Within DFT (r2SCAN), Cd4TeS2Se (Cm) is found to have a mean electron mass of 0.12 electron masses.

Within DFT (r2SCAN), Al substituting for In in InFeB2O6 (R-3) (1 in 4) (remark: not the ground state) is found to have a net spin moment of the cell of 20 μB and a largest spin moment on one atom of 4.146 μB.

Within DFT (r2SCAN), Mo$_7$WN$_8$ (molybdenum tungsten nitride) (C2/m) is found to have a volume of 10.0 Å³ per atom.

Hf$_5$TiC$_2$N$_4$ (C2/m) was studied in PET-OMAD-S (machine-learned potential), where its energy of formation equals -1.67 eV per atom.

VRu$_2$Si (vanadium ruthenium silicide) (P4$_2$/mmc) was studied in PBEsol+DMFT, where its largest lasting moment of a d shell in the paramagnet equals 0.533 μB, its largest instantaneous moment of a d shell equals 1.899 μB and its mass enhancement of the quasiparticles equals 1.430.

The (110) surface of Y3RhPd2InSn2 (Amm2) (7.1 Å film) was studied in AM05, where its calculated band gap equals 0.00 eV.

Within MACE-MPA-0+D3(BJ) (machine-learned potential), neutral Mg on the Pb site (next to 3 S and 3 Se) in Mg$_2$Pb$_3$S$_4$Se (C2/m) (30-atom supercell, referenced to the pure elements) is found to have a defect formation energy of -1.45 eV.

Within DFT-LDA, Mg$_3$ZnBi$_2$Sb$_2$N$_8$ (P1) (remark: doubtful: it includes the strain energy of another functional's geometry) is found to have an energy of formation of -0.30 eV per atom.